Formula & Space group & Case & Method & Result & measured \\
\hline
SiSeSF5 & Cm & - & r2SCAN+D3(BJ) & density 3.245 g cm⁻³; mean distance to the closest neighbouring atom 1.813 angstrom; length of lattice vector a 13.22 angstrom; unit-cell edge length b 3.451 angstrom; cell length c 5.270 angstrom; β (conventional cell) 94.89 deg & - \\
TaNb3Au2 & Amm2 & - & DFT (r2SCAN) & density 13.42 g cm⁻³; mean distance to the closest neighbouring atom 2.811 angstrom; length of lattice vector a 3.634 angstrom; unit-cell edge length b 4.289 angstrom; cell length c 13.55 angstrom; mean distance between the niobium site and the 14 closest atoms 3.042 angstrom & - \\
VAl & P2$_1$/m & - & DFT (r2SCAN) & density 4.599 g cm⁻³; mean distance to the closest neighbouring atom 2.556 angstrom; length of lattice vector a 2.700 angstrom; unit-cell edge length b 4.316 angstrom; cell length c 4.844 angstrom; β (conventional cell) 94.69 deg & - \\
Ag$_2$Al$_2$SO$_3$ & Pc & - & hybrid DFT (HSE06) & density 4.915 g cm⁻³; mean distance to the closest neighbouring atom 1.993 angstrom; length of lattice vector a 5.910 angstrom; unit-cell edge length b 5.347 angstrom; cell length c 8.925 angstrom; β (conventional cell) 123.1 deg & - \\
Rh$_2$Sn$_3$Si & Fmm2 & - & DFT (r2SCAN) & density 8.904 g cm⁻³; mean distance to the closest neighbouring atom 2.709 angstrom; length of lattice vector a 5.638 angstrom; unit-cell edge length b 8.682 angstrom; cell length c 8.991 angstrom; mean distance between the silicon site and the 15 closest atoms 3.152 angstrom & - \\
KH$_2$I & Pmmn & - & r2SCAN+D3(BJ) & density 2.504 g cm⁻³; unit-cell edge length b 5.011 angstrom & - \\
hcp Ba & - & relaxed from Cmcm & DFT-PBEsol & density 3.953 g cm⁻³; mean distance to the closest neighbouring atom 4.336 angstrom; length of lattice vector a 4.338 angstrom; cell length c 7.078 angstrom; shortest distance between barium and a neighbouring atom 4.336 angstrom & Ba (bcc, Im-3m): density = 3.6 g/cm³ (293 K) \\
SnS2 & Fd-3m & -3.6% uniaxial strain along [001] & hybrid DFT (HSE06) & density 4.341 g cm⁻³; mean distance to the closest neighbouring atom 2.531 angstrom; minimum distance from Sn to its nearest neighbors 2.531 angstrom; longest Sn–X distance (X = first-shell neighbor) 2.578 angstrom; mean transverse normal strain 1.229 % & unstrained SnS2 (P-3m1): density = 4.49 g/cm³ \\
Zn3SSe2 & I-4m2 & - & DFT (r2SCAN) & density 4.939 g cm⁻³; mean distance to the closest neighbouring atom 2.400 angstrom; length of lattice vector a 3.943 angstrom; cell length c 16.70 angstrom; mean distance between the zinc site and the 4 closest atoms 2.414 angstrom & - \\
LiBaSeH & P4/nmm & - & DFT (r2SCAN) & density 3.976 g cm⁻³; mean distance to the closest neighbouring atom 2.596 angstrom; length of lattice vector a 4.511 angstrom; cell length c 9.203 angstrom; average distance from the Se site to its first coordination shell 2.494 angstrom & - \\
Cs$_2$SiGeH$_6$ & Pm & - & DFT (r2SCAN) & density 2.865 g cm⁻³; mean distance to the closest neighbouring atom 1.880 angstrom; length of lattice vector a 5.165 angstrom; unit-cell edge length b 5.866 angstrom; cell length c 7.510 angstrom; β (conventional cell) 108.4 deg & - \\
Al$_2$SbAs & P$\bar{4}$m2 & (2,2) superlattice & DFT (r2SCAN) & density 3.997 g cm⁻³; mean distance to the closest neighbouring atom 2.551 angstrom; length of lattice vector a 4.197 angstrom; cell length c 11.82 angstrom; average distance from As to its 4 nearest neighbors 2.501 angstrom; average distance from Sb to its 4 nearest neighbors 2.636 angstrom & - \\
Hg4Te3Se & P-43m & - & DFT-PBEsol & density 7.941 g cm⁻³; mean distance to the closest neighbouring atom 2.736 angstrom; length of lattice vector a 6.418 angstrom; average distance from Te to its 4 nearest neighbors 2.809 angstrom; average distance from Se to its 4 nearest neighbors 2.693 angstrom & - \\
AgTaO$_3$ & R$\bar{3}$c & - & DFT (r2SCAN) & density 9.235 g cm⁻³; mean distance to the closest neighbouring atom 2.080 angstrom; length of lattice vector a 5.522 angstrom; cell length c 13.76 angstrom; mean distance between the silver site and the 6 closest atoms 2.626 angstrom & AgTaO3 (perovskite type): density = 9.244 g/cm³ (X-ray cell volume) \\
AgMnCdAlO$_4$ & I$\bar{4}$ & - & DFT (r2SCAN) & density 5.608 g cm⁻³; mean distance to the closest neighbouring atom 1.931 angstrom; length of lattice vector a 5.024 angstrom; cell length c 8.592 angstrom; average distance from Cd to its 4 nearest neighbors 2.206 angstrom; average distance from Mn to its 4 nearest neighbors 2.042 angstrom & - \\
ZrPdPt$_7$ & Fmm2 & - & DFT (r2SCAN) & density 18.41 g cm⁻³; mean distance to the closest neighbouring atom 2.790 angstrom; length of lattice vector a 3.953 angstrom; unit-cell edge length b 12.01 angstrom; cell length c 11.88 angstrom; average distance from Pt to its 12 nearest neighbors 2.811 angstrom & - \\
SrCuSi3 & I4mm & - & DFT (r2SCAN) & density 4.363 g cm⁻³; mean distance to the closest neighbouring atom 2.587 angstrom; length of lattice vector a 4.265 angstrom; cell length c 9.853 angstrom; average distance from the Si site to its first coordination shell 2.479 angstrom & - \\
CuHfO$_3$ & R3c & - & DFT (r2SCAN) & density 8.519 g cm⁻³; mean distance to the closest neighbouring atom 2.041 angstrom; length of lattice vector a 5.219 angstrom; cell length c 14.38 angstrom; mean distance between the copper site and the 3 closest atoms 2.045 angstrom & - \\
LiAgAl2Te2Se2 & C2 & - & hybrid DFT (HSE06) & density 4.513 g cm⁻³; mean distance to the closest neighbouring atom 2.522 angstrom; length of lattice vector a 13.98 angstrom; unit-cell edge length b 5.758 angstrom; cell length c 5.815 angstrom; β (conventional cell) 113.9 deg & - \\
Ag2HgGeSe4 & I-42m & - & hybrid DFT (HSE06) & density 7.218 g cm⁻³; mean distance to the closest neighbouring atom 2.582 angstrom; length of lattice vector a 7.437 angstrom; cell length c 6.695 angstrom; mean distance between the silver site and the 14 closest atoms 3.374 angstrom & - \\
KCaSb & P6$_3$/mmc & - & DFT (r2SCAN) & density 3.462 g cm⁻³; mean distance to the closest neighbouring atom 3.338 angstrom; length of lattice vector a 5.629 angstrom; cell length c 7.026 angstrom; mean distance between the calcium site and the 11 closest atoms 3.540 angstrom & - \\
AlGa$_2$NAs$_2$ & Imm2 & - & DFT (r2SCAN) & density 5.067 g cm⁻³; mean distance to the closest neighbouring atom 2.216 angstrom; length of lattice vector a 3.703 angstrom; unit-cell edge length b 3.777 angstrom; cell length c 15.48 angstrom; mean distance between the aluminum site and the 2 closest atoms 2.018 angstrom & - \\
Ta3TiW4 & Cmmm & - & DFT (r2SCAN) & density 16.59 g cm⁻³; mean distance to the closest neighbouring atom 2.778 angstrom; length of lattice vector a 6.421 angstrom; unit-cell edge length b 9.096 angstrom; cell length c 4.545 angstrom; mean distance between the titanium site and the 8 closest atoms 2.783 angstrom & - \\
PbGe & Cm & - & DFT-PBEsol & density 8.346 g cm⁻³; mean distance to the closest neighbouring atom 2.694 angstrom; length of lattice vector a 15.61 angstrom; unit-cell edge length b 4.424 angstrom; cell length c 7.281 angstrom; β (conventional cell) 117.7 deg & - \\